Computed values

Task: estimate the r²SCAN result for InGa3O6 (Cm).
Answer: clamped-ion dielectric permittivity ε(∞) 3.88, frequency of the softest optical mode at the Brillouin-zone center 94 cm-1, frequency of the highest optical mode at the Γ point (LO–TO splitting included) 811 cm-1 and average frequency of the IR-active modes 147 cm-1

Task: estimate the r2SCAN+U result for Li2Ni3AlO6 (lithium nickel aluminum oxide) (C2).
Answer: calculated energy gap 0.8 eV

Task: estimate the revTPSS result for intermetallic Sc2Mg2Ag (I4/mmm).
Answer: mean atomic volume 22 Å³/atom

Task: estimate the r2SCAN+rVV10 result for LaCu4GeP2 (P4/nmm).
Answer: crystallographic density Dx 7.03 g/cc, energy above the convex hull of competing phases 50 meV atom⁻¹, crystal binding energy relative to isolated atoms 4.47 eV per atom and density of states at the Fermi level 0.27 per eV per atom

Task: estimate the r²SCAN result for InGa2P3 (Cc).
Answer: r2SCAN-calculated ε_inf 9.50

Q: What does full matrix elements in PBEsol, on HSE06's bands give for defect chalcopyrite Ga2HgSe4?
A: The mobility of electrons from a full-matrix-element calculation is 560 cm²/Vs.

Q: What does r²SCAN give for Ag2CrF8 (silver chromium fluoride) (P-1)?
A: The crystallographic density Dx is 4.99 g/cc, the energy above the convex hull of competing phases is 55 meV atom⁻¹ and the crystal binding energy relative to isolated atoms is 3.40 eV per atom.

When VB (CrB type, Cmcm) is measured, the density is 5.44 g/cm³ (pycnometry).
Task: estimate the r²SCAN result for VB (Pnma).
Answer: crystallographic density Dx 5.70 g/cc, energy above the convex hull of competing phases 8 meV atom⁻¹, crystal binding energy relative to isolated atoms 6.32 eV per atom and density of states at the Fermi level 0.24 per eV per atom